Computed values

crystal & space group & system & theory & result & observed \\
\hline
ZrCoGe & P4/nmm & (001) surface, 6.4 Å film & PBEsol & work function Φ 3.06 eV & - \\
V-Au-Cu compound VAu₇Cu₈ & No. 139 & intermediate defect pair & PBEsol & electronic density of states near the Fermi level (within about 0.4 eV) 0.479 states/eV per atom; spin polarization near the Fermi level 20.71 %; largest local spin magnetic moment μ_spin 1.859 Bohr magnetons & - \\
neodymium metaborate & No. 15 & - & r2SCAN & largest local spin magnetic moment μ_spin 2.911 Bohr magnetons & - \\
Ti-Nb compound TiNb₃ & No. 225 & - & MACE-MPA-0 (machine-learned potential) & polycrystalline longitudinal sound velocity 4.346 km s⁻¹; transverse elastic wave velocity in the polycrystal 0.936 km s⁻¹; Debye temperature from elastic constants 121.5 K & Ti0.25Nb0.75 (alloy, Im-3m): Debye temperature 254 K (calorimetric, low-temperature specific heat) \\
TaWGeSi₃ & No. 99 & Zr(W), site fraction 1/4 & PET-OMat-S (machine-learned potential) & ΔE_sub -0.38 eV & - \\
CdHg₇S₄Se₄ & No. 6 & S(Se)⁰ (site 1 of 4), 32-atom supercell, elemental reference states & r2SCAN & ΔE_f 0.06 eV & - \\
Zr-Co-Ga compound Zr₄CoGa & No. 124 & (110) face, film thickness 9.2 Å & PBEsol & work function Φ 3.29 eV & - \\
La₂Ni₂GeSi & No. 99 & Ni(Ge)⁰, supercell of 24 atoms & HSE12 & electronic density of states near the Fermi level (within about 0.4 eV) 0.479 states/eV per atom & - \\
CsVMo2O8 & P-3m1 & (10-10) surface, 9.8 Å film & HISS & IP 6.96 eV & - \\
Zr-Cu-Ga compound ZrCu₂Ga & No. 194 & (101̄0) face, film thickness 3.6 Å & LDA & work function Φ 4.10 eV & - \\
GaAlNAs & No. 17 & - & r²SCAN+rVV10 & volume per atom 15.9 Å3/atom & - \\
lead cadmium sulfide (Pb₅CdS₆) & No. 164 & - & r2SCAN & lattice parameter along the a axis 4.160 Å; lattice parameter c 20.41 Å & - \\
magnesium zinc telluride (MgZn₂Te₃) & No. 9 & Se(Te) (site 3 of 3), site fraction 1/18 & PBEsol+D3(BJ) & calculated largest gap near E_F 1.604 eV; calculated gap between the highest occupied and lowest unoccupied levels 1.604 eV & - \\
(010) Ga₅NPAs₃ surface & No. 8 & film thickness 7.6 Å & PBEsol & E_vac − E_CBM 3.89 eV & - \\
α-thorium(IV) chloride & - & - & HSE06 & lattice parameter along the a axis 6.563 Å; lattice parameter c 12.88 Å; ρ_calc 4.475 g/cc; mean nearest-neighbor separation 2.773 Å; min. internuclear distance 2.773 Å & a = 6.408, c = 12.924 Å (α (tetragonal)), density 4.64 g/cm³ (tetragonal) \\
Nb-Mo-Ru compound Nb₆Mo₅Ru & No. 71 & (001) face, film thickness 6.8 Å & r2SCAN & work function Φ 4.67 eV & - \\